Pd2ZnAl3 [P4/mmm] | DFT-r2SCAN | Pd-site V_zz: -2.60 ×10²¹ V/m² | quadrupole asymmetry parameter for palladium: 0.00 | modulus of the palladium nuclear quadrupole coupling e²Qq/h: 41.5 MHz | maximum palladium nuclear quadrupole resonance (NQR) frequency: 12.4 MHz | Zn-site V_zz: -3.58 ×10²¹ V/m² | quadrupole asymmetry parameter for zinc: 0.00
LaMoO5 [P21/c] | DFT-r2SCAN | La-site V_zz: -14.1 ×10²¹ V/m² | quadrupole asymmetry parameter for lanthanum: 0.82 | modulus of the lanthanum nuclear quadrupole coupling e²Qq/h: 70.3 MHz | maximum lanthanum nuclear quadrupole resonance (NQR) frequency: 14.0 MHz | Mo-site V_zz: -6.44 ×10²¹ V/m² | quadrupole asymmetry parameter for molybdenum: 0.71
ThSnI6 [P-31c] | r2SCAN+rVV10 | Th-site V_zz: 0.24 ×10²¹ V/m² | quadrupole asymmetry parameter for thorium: 0.00 | modulus of the thorium nuclear quadrupole coupling e²Qq/h: 18.4 MHz | maximum thorium nuclear quadrupole resonance (NQR) frequency: 5.51 MHz | Sn-site V_zz: 0.29 ×10²¹ V/m² | quadrupole asymmetry parameter for tin: 0.00
La2IrZn3Ga4 [P-4m2] | DFT-r2SCAN | La-site V_zz: -3.88 ×10²¹ V/m² | quadrupole asymmetry parameter for lanthanum: 0.01 | modulus of the lanthanum nuclear quadrupole coupling e²Qq/h: 19.3 MHz | maximum lanthanum nuclear quadrupole resonance (NQR) frequency: 4.15 MHz